{"compound": "non-crystalline In–Ga–Zn oxide with [In]:[Ga]:[Zn] = 2:3:1", "system": "O atom (bonded to 1 In, 1 Ga and 2 Zn; 3.37 Å from the defect) at an O vacancy holding two H (charge +2; as one H on metal and a hydroxyl; the missing O was bonded to 1 In, 2 Ga and 1 Zn; nearest metals Ga at 1.8 Å, Ga at 2.3 Å, In at 2.4 Å, Zn at 2.8 Å and Ga at 3.4 Å)", "method": "r2SCAN", "remark": "such values missed their lab check; a learned potential made the glass", "C_Q(¹⁷O) [MHz]": 0.99, "asymmetry parameter of the nuclear quadrupole interaction": 0.68}
{"compound": "amorphous InGaZnO4", "system": "O atom (bonded to 1 In, 1 Ga and 1 Zn; 3.18 Å from the defect) at an O vacancy holding one H (charge -1; as H on metal; the missing O was bonded to 1 In, 2 Ga and 1 Zn; nearest metals Zn at 1.9 Å, Ga at 1.9 Å, In at 2.5 Å, Ga at 2.9 Å and Ga at 3.1 Å)", "method": "r2SCAN", "remark": "such values missed their lab check; a learned potential made the glass; it may ionize in a larger cell; metals trap two of the electrons, and in HSE06 such forms are almost never as stable as charge +1; includes a lasting rearrangement of the glass", "C_Q(¹⁷O) [MHz]": 5.33, "asymmetry parameter of the nuclear quadrupole interaction": 0.47}
{"compound": "non-crystalline In–Ga–Zn oxide with [In]:[Ga]:[Zn] = 2:1:1", "system": "O atom (bonded to 3 In and 1 Zn at 1.87 to 2.42 Å), quenched sample no. 8, free of defects", "method": "r2SCAN", "remark": "such values missed their lab check; a learned potential made the glass", "C_Q(¹⁷O) [MHz]": 2.44, "asymmetry parameter of the nuclear quadrupole interaction": 0.17}
{"compound": "amorphous Ga-Zn mixed oxide with a molar Ga-to-Zn ratio of 1:5", "system": "O atom (bonded to 4 Zn; 3.99 Å from the defect) at an O vacancy (charge +2; the missing O was bonded to 4 Zn; nearest metals Zn at 2.3 Å, Zn at 2.4 Å, Zn at 2.6 Å, Zn at 3.3 Å and Zn at 3.4 Å)", "method": "HSE06 on r2SCAN geometries", "remark": "such values missed their lab check; a learned potential made the glass", "C_Q(¹⁷O) [MHz]": 0.82}
{"compound": "amorphous In-Ga oxide (In:Ga = 1:2)", "system": "O atom (bonded to 1 In and 2 Ga at 1.87 to 2.11 Å), defect-free, quenched sample 3", "method": "HSE06 on r2SCAN geometries", "remark": "such values missed their lab check; a learned potential made the glass", "C_Q(¹⁷O) [MHz]": 6.32}
{"compound": "non-crystalline In–Ga–Zn oxide with [In]:[Ga]:[Zn] = 1:3:2", "system": "O atom (bonded to 1 In, 1 Ga and 2 Zn; 3.63 Å from the defect) at an O vacancy holding one H (charge +1; as H on metal; the missing O was bonded to 2 Ga and 2 Zn; nearest metals Zn at 1.7 Å, Ga at 1.9 Å, Ga at 2.3 Å, Zn at 2.4 Å and Ga at 3.4 Å)", "method": "r2SCAN", "remark": "such values missed their lab check; a learned potential made the glass", "C_Q(¹⁷O) [MHz]": 3.63, "asymmetry parameter of the nuclear quadrupole interaction": 0.55}
{"compound": "amorphous In-Ga mixed oxide with a molar In-to-Ga ratio of 3:1", "system": "O atom (bonded to 4 In; 3.30 Å from the defect) at an O vacancy (charge 0; the missing O was bonded to 3 In and 1 Ga; nearest metals In at 1.5 Å, In at 2.4 Å, Ga at 2.5 Å, In at 2.6 Å and In at 2.8 Å)", "method": "r2SCAN", "remark": "such values missed their lab check; a learned potential made the glass; it may ionize in a larger cell; includes a lasting rearrangement of the glass", "C_Q(¹⁷O) [MHz]": 1.51, "asymmetry parameter of the nuclear quadrupole interaction": 0.84}
{"compound": "amorphous In-Ga mixed oxide with a molar In-to-Ga ratio of 1:5", "system": "O atom (bonded to 1 In and 2 Ga at 1.85 to 2.15 Å), quenched sample no. 7, free of defects", "method": "HSE06 on r2SCAN geometries", "remark": "such values missed their lab check; a learned potential made the glass", "C_Q(¹⁷O) [MHz]": 4.58}
{"compound": "non-crystalline In–Ga–Zn oxide with [In]:[Ga]:[Zn] = 2:1:2", "system": "O atom (bonded to 3 In; 3.61 Å from the defect) at an O vacancy (charge +2; the missing O was bonded to 2 In, 1 Ga and 1 Zn; nearest metals Ga at 1.6 Å, Zn at 2.1 Å, In at 2.6 Å, In at 2.8 Å and Zn at 3.4 Å)", "method": "LAK on r2SCAN geometries", "remark": "such values missed their lab check; a learned potential made the glass", "C_Q(¹⁷O) [MHz]": 3.35}
{"compound": "amorphous Ga-Zn mixed oxide with a molar Ga-to-Zn ratio of 1:1", "system": "O atom (bonded to 2 Ga and 2 Zn; 2.64 Å from the defect) at an O vacancy holding one H (charge -1; as H on metal; the missing O was bonded to 2 Ga and 1 Zn; nearest metals Ga at 1.8 Å, Ga at 1.8 Å, Zn at 2.4 Å, Zn at 3.0 Å and Zn at 3.3 Å)", "method": "HSE06 on r2SCAN geometries", "remark": "such values missed their lab check; a learned potential made the glass; metals trap two of the electrons", "C_Q(¹⁷O) [MHz]": 4.12}
{"compound": "Ga2O3 with an amorphous structure", "system": "O atom (bonded to 3 Ga; 2.65 Å from the defect) at an O vacancy holding one H (charge -1; as H on metal; the missing O was bonded to 3 Ga; nearest metals Ga at 2.0 Å, Ga at 2.0 Å, Ga at 2.6 Å, Ga at 2.7 Å and Ga at 3.0 Å)", "method": "r2SCAN", "remark": "such values missed their lab check; a learned potential made the glass; metals trap two of the electrons", "C_Q(¹⁷O) [MHz]": 4.50, "asymmetry parameter of the nuclear quadrupole interaction": 0.50}
{"compound": "amorphous Ga-Zn oxide (Ga:Zn = 2:1)", "system": "O atom (bonded to 2 Ga at 1.83 to 1.86 Å), defect-free, quenched sample 6", "method": "HSE06 on r2SCAN geometries", "remark": "such values missed their lab check; a learned potential made the glass", "C_Q(¹⁷O) [MHz]": -3.95}
{"compound": "non-crystalline In–Ga–Zn oxide with [In]:[Ga]:[Zn] = 1:4:1", "system": "O atom (bonded to 1 In and 2 Ga; 2.69 Å from the defect) at an O vacancy with one H 2.0 Å away (charge -1; as H on metal; the missing O was bonded to 1 In and 2 Ga; the metals nearest to the vacant site are Ga at 1.5 Å, In at 1.6 Å, Ga at 2.3 Å, Ga at 3.3 Å and Zn at 3.6 Å)", "method": "r2SCAN", "remark": "such values missed their lab check; a learned potential made the glass; metals trap two of the electrons, and in HSE06 such forms are almost never as stable as charge +1", "C_Q(¹⁷O) [MHz]": 4.41, "asymmetry parameter of the nuclear quadrupole interaction": 0.57}
{"compound": "amorphous In-Ga-Zn oxide (In:Ga:Zn = 1:1:2)", "system": "O atom (bonded to 2 Ga and 1 Zn; 3.52 Å from the defect) at an O vacancy (charge +2; the missing O was bonded to 2 Ga and 1 Zn; nearest metals Zn at 2.6 Å, Ga at 2.9 Å, Ga at 3.0 Å, Zn at 3.1 Å and Zn at 3.2 Å)", "method": "HSE06 on r2SCAN geometries", "remark": "such values missed their lab check; a learned potential made the glass; includes a lasting rearrangement of the glass", "C_Q(¹⁷O) [MHz]": 4.91}
{"compound": "amorphous In-Zn oxide (In:Zn = 1:3)", "system": "O atom (bonded to 3 In and 1 Zn; 3.85 Å from the defect) at interstitial H (charge -1; as a hydroxyl; nearest metals Zn at 2.5 Å, In at 2.5 Å, Zn at 2.6 Å, In at 2.7 Å and Zn at 2.7 Å)", "method": "HSE06 on r2SCAN geometries", "remark": "such values missed their lab check; a learned potential made the glass; it may ionize in a larger cell; metals trap two of the electrons, and in HSE06 such forms are almost never as stable as charge +1", "C_Q(¹⁷O) [MHz]": -1.84}
{"compound": "amorphous In-Ga oxide (In:Ga = 2:1)", "system": "O atom (bonded to 3 In and 1 Ga; 2.51 Å from the defect) at an O vacancy holding one H (charge +1; as H on metal; the missing O was bonded to 3 In and 1 Ga; nearest metals In at 2.2 Å, In at 2.2 Å, In at 2.2 Å, Ga at 2.3 Å and Ga at 4.0 Å)", "method": "HSE06 on r2SCAN geometries", "remark": "such values missed their lab check; a learned potential made the glass", "C_Q(¹⁷O) [MHz]": 3.24}